First-principles data

Q: What does PBE0-D3(BJ) on r2SCAN+rVV10 geometries give for the reaction Si-OH + CH3OH → Si-OCH3 + H2O of one molecule with one Si-OH bond in non-crystalline SiO2 with 1 mol of OH per 6 mol of Si (simulation cell Si36O75H6) (for cleavage of one typical Si–O bond of length 1.61 Å, Si center bound to 4 O, departing O bound to 1 H and 1 Si, Si–O–H angle 127°) (remark: the same calculation in r2SCAN+rVV10 missed its lab check on reaction energies; the glass is a bond-switching model)?
A: The final-state energy relative to the free reactant molecule and pristine glass (by-product in the gas phase, negative if exoergic) is 0.15 eV.

Task: estimate the RPBE//rev-vdW-DF2 result for the surface reaction SiF3I* → SiF3* + I* over ZrSi2(021), Si-terminated, axes c < a < b (remark: not checked against measurements).
Answer: reaction energy for separately adsorbed reactants and products -1.42 eV

Task: estimate the ωB97M-V//r2SCAN+rVV10 result for the etch step *Al + *OH + HI(g) → *Al-I + H2O(g) (HI turning OH into H2O) on amorphous Al2O3 with an OH coverage of 7.2 nm⁻² (lateral cell area of 1.11 nm²) (remark: not checked against measurements; one patch of a glass that a learned potential made; other bonds change too; the surface is metastable, as it has a lower form).
Answer: ΔEr from isolated reactants to desorbed products -0.11 eV and reaction energy before product desorption, relative to the separated reactants -0.71 eV

Q: What does r2SCAN+rVV10 give for the reaction C5H5* + H* → CpH (ligand's removal by adsorbed hydrogen; following CpH → C5H5* + H*) on uncovered Cu(111) surface (0.88 nm² slab cell) (remark: not checked against measurements)?
A: The ΔE_rxn (separated products) is 1.49 eV, the ΔEr to the adsorbed product state, prior to desorption is 0.56 eV and the energy of desorption of the gaseous product is 0.93 eV.

Q: What does rev-vdW-DF2 give for H2O2* → OOH* + H* on Ir(111) at a MeCp precoverage of 1.9 nm⁻² (simulation cell of 1.61 nm² in the surface plane) (remark: not checked against measurements; an adsorbed state may be short-lived)?
A: The reaction energy for separately adsorbed reactants and products is -0.26 eV.

Q: What does r2SCAN+rVV10 give for the ligand transfer F* + SOCl2 → Cl* + SOFCl, which hands Cl to a top Ga atom (originally bonded to 5 F) on GaF3(01-12) at its fivefold site (2.01 nm² cell) (remark: not checked against measurements; the ligand ends on another atom)?
A: The ΔEr from isolated reactants to desorbed products is -0.26 eV and the ΔE_des of the gaseous product is 0.54 eV.

Q: What does RPBE//rev-vdW-DF2 give for AlH(CH3)2* dissociation to Al(CH3)2* and H* on the Al/Ir-terminated IrAl(110) surface at a preadsorbed Al coverage of 3.9 nm⁻² (simulation cell of 1.02 nm² in the surface plane) (remark: this method puts whole depositions too far uphill; it may split as it lands)?
A: The reaction energy for separately adsorbed reactants and products is -0.48 eV.

Q: What does rev-vdW-DF2 give for CH2C(O)CHC(CH)O* + O* -> CH2C(O)CHC(C)O* + OH* on Rh (100) (remark: not checked against measurements)?
A: The reaction energy for separately adsorbed reactants and products is -0.07 eV.

Task: estimate the r2SCAN+rVV10 result for the reaction Ta-N + H2S → Ta-SH + H-N of one molecule with one Ta-N bond in glassy Ta3N5 (breaking one 1.94 Å bond picked to give a low-energy product, where the target Ta has 5 bonds to N and the outgoing N has 3 to Ta, the breaking one meeting the others at 100° and 102°) (remark: this method missed its lab check on reaction energies; a learned potential made the glass; other bonds change too; the search is unsure in glasses with a metal; the molecule falls apart with no barrier; the attacked bond doesn't fully break).
Answer: ΔEr with respect to the isolated gas molecule and the empty glass host (exothermic if < 0) -0.40 eV

Q: What does rev-vdW-DF2 give for the reaction Ni(EtCp)* + H* → Ni* + EtCpH* on Al-terminated Ni2Al3(10-11) (EtCpH: 1-ethylcyclopentadiene) (remark: this method puts whole depositions too far uphill)?
A: The reaction energy for separately adsorbed reactants and products is 0.98 eV.

Q: What does r2SCAN+rVV10//rev-vdW-DF2 give for the elementary step Al(N(CH3)2)3* + Ti(CH3)Cl3* → Al(N(CH3)2)3Cl* + Ti(CH3)Cl2* over Al3Ti(110) with Al termination (remark: this method puts whole depositions too far uphill; may include the slab's own magnetism)?
A: The reaction energy for separately adsorbed reactants and products is 0.47 eV.

Q: What does RPBE//rev-vdW-DF2 give for the surface step AlH(CH3)2(ads) → AlH(CH3)(ads) + CH3(ads) on Al/Co-terminated CoAl(110) with a preadsorbed CO coverage of 6.6 nm⁻² (simulation cell of 0.91 nm² in the surface plane) (remark: this method puts whole depositions too far uphill)?
A: The reaction energy for separately adsorbed reactants and products is -0.20 eV.

Q: What does r2SCAN+rVV10//rev-vdW-DF2 give for the surface reaction ZrCpCl3* + AlH3* → ZrCpCl2* + AlH3Cl* on the Al-terminated (110) surface of D0_23 ZrAl3 (remark: this method puts whole depositions too far uphill)?
A: The reaction energy for separately adsorbed reactants and products is -0.18 eV.

Q: What does r2SCAN+rVV10 give for the etch step (*N)SiF3 + COF2(g) → *N(COF) + SiF4(g) (COF2 breaking the last Si-N back bond; once the site has reacted with 2 HF; the site also has a dative bond) on (0001) face of beta-Si3N4 carrying 6.0 NH2 and 6.0 NH groups per square nanometer (periodic slab with a lateral area of 1.50 nm²) (remark: not checked against measurements; other bonds change too; the by-product is still bonded; the reference surface relaxed to a lower form)?
A: The energy of the adsorbed products relative to the separated reactants is -1.23 eV and the desorption energy E_des of the volatile product is 0.14 eV.

Q: What does RPBE//rev-vdW-DF2 give for the reaction Al(iPr-amd)Cl2* → Al(iPr-amd)Cl* + Cl* on Al/Cu-terminated η2-CuAl(001) (axes b < c < a) (iPr-amd: N,N'-diisopropylacetamidinate) (remark: this method puts whole depositions too far uphill)?
A: The reaction energy for separately adsorbed reactants and products is -0.23 eV.

Q: What does r2SCAN+rVV10 give for the reaction Co(C5H5)(CO)* → Co(C5H5)* + CO* (further dissociation; following CoCp(CO)2 → Co(C5H5)(CO)* + CO*; the grafted Co is bonded to three Pt of the surface) on uncovered Pt(111) surface (1.07 nm² slab cell) (remark: not checked against measurements; its electronic state is in doubt; the initial surface has a lower form)?
A: The E_rxn is -0.51 eV.